| formula | space group | method | result |
|---|---|---|---|
| CdZnF4 | I41/a | r2SCAN | mean atoms-in-molecules (AIM) charge on Cd 1.55 e; mean atoms-in-molecules (AIM) charge on Zn 1.50 e; mean atoms-in-molecules (AIM) charge on F -0.76 e |
| CaGeNb | P4/nmm | r2SCAN | mean atoms-in-molecules (AIM) charge on Ca 1.34 e; mean atoms-in-molecules (AIM) charge on Nb 0.44 e; mean atoms-in-molecules (AIM) charge on Ge -1.78 e |
| YCoNiP2 | I-4m2 | r2SCAN | mean atoms-in-molecules (AIM) charge on Y 1.72 e; mean atoms-in-molecules (AIM) charge on Co 0.05 e; mean atoms-in-molecules (AIM) charge on Ni -0.05 e; mean atoms-in-molecules (AIM) charge on P -0.86 e |
| AsSe₃Ta₃ | P6₃/m | r2SCAN | mean atoms-in-molecules (AIM) charge on Ta 1.32 e; mean atoms-in-molecules (AIM) charge on As -1.29 e; mean atoms-in-molecules (AIM) charge on Se -0.89 e |
| CuPdPtSc | I4̄m2 | r2SCAN | mean atoms-in-molecules (AIM) charge on Sc 1.67 e; mean atoms-in-molecules (AIM) charge on Pd -0.58 e; mean atoms-in-molecules (AIM) charge on Pt -1.12 e; mean atoms-in-molecules (AIM) charge on Cu 0.03 e |
| KOs2O6 | P-1 | r2SCAN | mean atoms-in-molecules (AIM) charge on K 0.89 e; mean atoms-in-molecules (AIM) charge on Os 2.41 e; mean atoms-in-molecules (AIM) charge on O -0.95 e |
| AsErOZn | P4/nmm | r2SCAN | mean atoms-in-molecules (AIM) charge on Er 2.11 e; mean atoms-in-molecules (AIM) charge on Zn 0.51 e; mean atoms-in-molecules (AIM) charge on As -1.21 e; mean atoms-in-molecules (AIM) charge on O -1.41 e |
| BrCl₃Pa | C2/m | r²SCAN+rVV10 | mean atoms-in-molecules (AIM) charge on Pa 2.48 e; mean atoms-in-molecules (AIM) charge on Br -0.57 e; mean atoms-in-molecules (AIM) charge on Cl -0.64 e |